Simulation summary

When ZrTaAu8 (space group Cmmm) is calculated with r²SCAN, the mean atomic volume is 18.0 Å^3/atom.
We ran r²SCAN on the calcium nickel silicide Ca3Ni7Si2 (space group R-3m, no. 166) and found that its density of states within about 0.4 eV of the Fermi energy is 0.533 states/eV per atom, its modulus of rigidity (Hill average) is 50.84 GPa, its E_VRH is 131.9 GPa, its ν_VRH is 0.297, its polycrystalline longitudinal sound velocity is 5.623 km/s and its polycrystalline shear wave velocity is 3.020 km/s.
We ran GAM on a neutral Ni vacancy (next to 4 Fe and 8 Pd) in MnFe2Pd4Ni5 (space group P4mm) (48-atom cell, from the pure elements) (remark: doubtful: it includes the strain energy of another functional's geometry) and found that its formation energy is 1.54 eV.
We ran PET-OMAD-S (machine-learned potential) on intermetallic Mg6Pd2Zn (space group P-3m1, no. 164) and found that its heat of formation is -0.34 eV/atom.
When intermetallic Au2Zn2In (space group I4/mmm, no. 139) is calculated with WC, the density of states within about 0.4 eV of the Fermi energy is 0.315 states/eV per atom.
We ran r2SCAN+SOC on the (010) surface of La6GeSe5 (space group C2/m) (6.4 Å film) and found that its density of states within about 0.2 eV of the Fermi energy is 0.393 states/eV per atom.
When Sc6GeAs2Te3 (space group P-1, no. 2) is calculated with GGA-PBEsol, the density of states within about 0.4 eV of the Fermi energy is 0.375 states/eV per atom.
When a W_Mo center in molybdenum gallium silicide Mo6GaSi (space group Pm-3, no. 200) (substituted fraction x = 1/24) is calculated with r²SCAN, the a-axis length is 4.913 Å, the mean dopant-site bond length (CN = 14) is 2.854 Å and the relative change in volume per atom is 0.070 %.
When intermetallic WMoCr(11-20) (space group P3m1, no. 156) (8.6 Å thick layer) is calculated with HSEsol+SOC, the density of states within about 0.2 eV of the Fermi energy is 0.632 states/eV per atom.
We ran r²SCAN on CsKSiH6 (space group F-43m, no. 216) and found that its mh* (harmonic average over directions) is 1.674 mₑ.
When a neutral V_Al center (14-fold site) in intermetallic Pd4CuAl3 (space group P4/mmm, no. 123) (32-atom supercell, elemental reference states) is calculated with r²SCAN, the formation energy is 2.11 eV.
When a Sb_Sn center (next to 6 Se) in HfSnS2Se2 (space group P3m1, no. 156) (substituted fraction x = 1/8) is calculated with r2SCAN+rVV10 (remark: doubtful: the moment doesn't fit the electron count, so bands are partly filled on this k-mesh), the M_tot per cell is 0.596 μB and the maximum spin magnetic moment on a single atom is 0.087 μB.